formula & space group & method & remark & result \\
\hline
hexagonal BN & - & r2SCAN+rVV10 with HSE06 band edges & The perfect crystal gains by a distortion that a defect or a carrier set off in another calculation, so it is probably unstable at 0 K, and these numbers are for the undistorted form & p-type Fermi-level pinning energy relative to the valence band maximum -1.18 eV \\
In$_2$GeS$_4$ & No. 62 & r2SCAN with HSE06 band edges & - & p-type Fermi-level pinning energy relative to the valence band maximum 0.12 eV; E$_C$ − E$_F$ at the n-type dopability limit 0.18 eV \\
CoBO3 & R-3c & r2SCAN with HSE06 band edges & only lower bounds & p-type Fermi-level pinning energy relative to the valence band maximum -0.61 eV; E$_C$ − E$_F$ at the n-type dopability limit -0.38 eV \\
CuAu-ordered Ga$_2$AsP & - & r2SCAN with HSE06 band edges & - & p-type Fermi-level pinning energy relative to the valence band maximum -0.76 eV; E$_C$ − E$_F$ at the n-type dopability limit -0.10 eV \\
IrSbP & P21/c & r2SCAN with HSE06 band edges & - & p-type Fermi-level pinning energy relative to the valence band maximum -0.90 eV; E$_C$ − E$_F$ at the n-type dopability limit -0.41 eV \\
Dy$_3$AgGeS$_7$ & No. 173 & r2SCAN with HSE06 band edges & - & p-type Fermi-level pinning energy relative to the valence band maximum 0.32 eV; E$_C$ − E$_F$ at the n-type dopability limit 1.60 eV \\
CaAl$_4$O$_7$ & No. 15 & r2SCAN with HSE06 band edges & only lower bounds & p-type Fermi-level pinning energy relative to the valence band maximum 1.15 eV; E$_C$ − E$_F$ at the n-type dopability limit -0.29 eV \\
Sr$_7$Zr(BO$_3$)$_6$ & No. 148 & r2SCAN with HSE06 band edges & - & p-type Fermi-level pinning energy relative to the valence band maximum 1.76 eV; E$_C$ − E$_F$ at the n-type dopability limit 1.16 eV \\
Ag3Sn2Si3P6 & I-43m & r2SCAN with HSE06 band edges & - & p-type Fermi-level pinning energy relative to the valence band maximum -1.06 eV; E$_C$ − E$_F$ at the n-type dopability limit 0.34 eV \\
ScO$_2$ & No. 12 & r2SCAN with HSE06 band edges & only lower bounds & p-type Fermi-level pinning energy relative to the valence band maximum 0.28 eV; E$_C$ − E$_F$ at the n-type dopability limit 2.46 eV \\
galena (PbS) & No. 225 & r2SCAN+rVV10 with HSE06 band edges & - & p-type Fermi-level pinning energy relative to the valence band maximum -0.64 eV; E$_C$ − E$_F$ at the n-type dopability limit -0.25 eV \\
MgZnSe$_2$ & No. 115 & r2SCAN+rVV10 with HSE06 band edges & - & p-type Fermi-level pinning energy relative to the valence band maximum 0.03 eV; E$_C$ − E$_F$ at the n-type dopability limit -0.11 eV \\